First-principles data

| crystal | symmetry | system | theory | remark | result |
|---|---|---|---|---|---|
| Rh4BiP3S4 | P1 | P1 order with 42% unlike pairs | HSE06 | - | total energy with respect to the R3-ordered phase -10.85 meV per atom |
| BaSrTi2O6 | P4mm | +1.6% biaxial strain in the (001) plane, other dimensions held | PBEsol | - | strain energy Es 7.510 meV per atom; average in-plane stress (tensile positive) 6.290 GPa |
| chalcopyrite cadmium silicon arsenide | - | uniaxial strain ε = -1% along [001] | r²SCAN | - | hole effective mass (harmonic mean over directions) 0.160 m_0; strain energy Es 0.407 meV per atom; uniaxial stress (tension positive) -0.484 GPa |
| tetragonal MoRh6Ga | P4/mmm, #123 | uniaxial strain ε = +1.2% along [100] | r²SCAN | - | density of states within about 0.2 eV of the Fermi energy 0.618 states/eV per atom; strain energy Es 2.297 meV per atom; uniaxial stress (tension positive) 4.268 GPa |
| TaNbPd6 | P-6m2 | +2% biaxial strain in the (11-20) plane | HSEsol+SOC | - | density of states within about 0.2 eV of the Fermi energy 0.385 states/eV per atom |
| WTeO6 | P6/mmm | +1.2% biaxial strain in the (11-20) plane | PBEsol | - | strain energy Es 5.024 meV per atom; average in-plane stress (tensile positive) 4.889 GPa |
| orthorhombic Zn4SSe2Te | Pmm2, #25 | - | WC | without LO-TO splitting | top zone-centre optical mode 307 cm-1 |
| Cs2AuSb | Cmcm | - | HSE06 | doubtful | electron effective mass 0.56 m_0 |
| hexagonal IrNi5 | P-62m, #189 | P = 16 GPa | HSEsol | doubtful: the cell isn't fully relaxed | net magnetization 0.76 μ_B/atom |
| hexagonal ZrTaGa4 | P6/mmm, #191 | - | HSE12 | - | computed VBM–CBM gap 0.00 eV |
| trigonal ordered Cs0.5K2.5P | P3m1, #156 | - | PBEsol | - | theoretical density 2.280 g cm⁻³; average nearest-neighbour interatomic distance 3.317 Å; lattice parameter along the a axis 5.656 Å; lattice parameter c 10.26 Å; average Cs-site bond length (11 nearest neighbors) 3.676 Å |
| tetragonal RuNi2Pt2Pd | I4mm, #107 | - | PBEsol | - | computed VBM–CBM gap 0.00 eV |